| compound | symmetry | theory | result |
|---|---|---|---|
| Sr6ScAl(BO3)6 | R-3 | r²SCAN | B–O nearest-neighbor distance 1.37 Å; Al–O nearest-neighbor distance 1.91 Å; Sc–O nearest-neighbor distance 2.13 Å; Sr–O nearest-neighbor distance 2.52 Å |
| monoclinic BaAgVS4 | P21/m, no. 11 | HSE06 + spin-orbit coupling | intrinsic carrier concentration at 900 K 4.7e+15 per cm³ |
| monoclinic Pt2SnSe6 | C2/m, no. 12 | r2SCAN+rVV10 and r2SCAN | average longitudinal optical (LO) phonon energy 20 meV |
| monoclinic Ca3(SeO4)(TeO3)2 | P21, no. 4 | r²SCAN | static k value 9.4 |